Simulation summary

## melt-quenched amorphous InGaZnO$_{4}$ (quench rate 270 K/ps), In atom (neighbours O at 2.14, 2.14, 2.16, 2.18 and 2.24 Å; nearest metal Zn at 3.08 Å; 2.29 Å from the defect) at an O vacancy (charge +1; the missing O was bonded to 2 In, 1 Ga and 1 Zn; nearest metals Ga at 1.9 Å, Zn at 2.0 Å, In at 2.2 Å, In at 2.3 Å and Ga at 3.7 Å)
LAK on r2SCAN geometries results
remark: not checked against measurements; a learned potential made the glass; it may ionize in a larger cell; the isotropic part lacks core polarization; this form is never the stable one in HSE06
A$_{iso}$(¹¹⁵In): 744 MHz
¹¹⁵In hyperfine coupling tensor principal component (smallest in magnitude): 731 MHz
principal ¹¹⁵In hyperfine coupling constant of intermediate magnitude: 733 MHz
¹¹⁵In hyperfine interaction along the principal axis of strongest coupling: 769 MHz